DFT results

MACE-MPA-0 (machine-learned potential) run on Sb4N6O [#58] finished: Hill shear modulus = 14.83 GPa, Hill Young's modulus E_H = 41.07 GPa, Poisson's ratio (Voigt–Reuss–Hill average) = 0.385, polycrystalline longitudinal sound velocity = 4.536 km s⁻¹, shear sound speed (polycrystalline) = 1.960 km s⁻¹, θ_D from the mean sound velocity = 231.9 K
PET-OMat-S (machine-learned potential) run on CaTi2In4 [#139] finished: Hill shear modulus = 30.82 GPa, Hill Young's modulus E_H = 79.04 GPa, C11 = 90.39 GPa, C12 = 45.75 GPa, C13 = 46.35 GPa, C33 = 87.51 GPa
PBEsol run on Cd3HgSe4 [Pmm2] finished: Hill shear modulus = 14.81 GPa, Hill Young's modulus E_H = 40.57 GPa, Poisson's ratio (Voigt–Reuss–Hill average) = 0.370, polycrystalline longitudinal sound velocity = 3.394 km s⁻¹, shear sound speed (polycrystalline) = 1.541 km s⁻¹, θ_D from the mean sound velocity = 169.5 K
MACE-MPA-0 (machine-learned potential) run on LiGeNO [#59] finished: Hill shear modulus = 98.90 GPa, Hill Young's modulus E_H = 235.6 GPa, Poisson's ratio (Voigt–Reuss–Hill average) = 0.191, polycrystalline longitudinal sound velocity = 7.232 km s⁻¹, shear sound speed (polycrystalline) = 4.469 km s⁻¹, θ_D from the mean sound velocity = 700.7 K
PET-OMat-S (machine-learned potential) run on HgMg5Se4Te2 [#156] finished: Hill shear modulus = 13.13 GPa, Hill Young's modulus E_H = 35.48 GPa, C11 = 58.59 GPa, C12 = 32.80 GPa, C13 = 27.96 GPa, C33 = 61.95 GPa
MACE-MPA-0 (machine-learned potential) run on Pt2AgIn4 [#166] finished: Hill shear modulus = 19.22 GPa, Hill Young's modulus E_H = 52.44 GPa, C11 = 80.56 GPa, C12 = 50.10 GPa, C13 = 50.78 GPa, C33 = 129.2 GPa
r2SCAN run on K2TlInSb2 [#8] finished: Hill shear modulus = 7.85 GPa, Hill Young's modulus E_H = 20.78 GPa, Poisson's ratio (Voigt–Reuss–Hill average) = 0.324, polycrystalline longitudinal sound velocity = 2.520 km s⁻¹, shear sound speed (polycrystalline) = 1.285 km s⁻¹
PET-OMat-S (machine-learned potential) run on CsNa2AsSe4 [#121], in the unit cell of CsNa2SbSe4 finished: Hill shear modulus = 6.32 GPa, Hill Young's modulus E_H = 16.30 GPa, C11 = 26.89 GPa, C12 = 11.51 GPa, C13 = 7.48 GPa, C33 = 15.48 GPa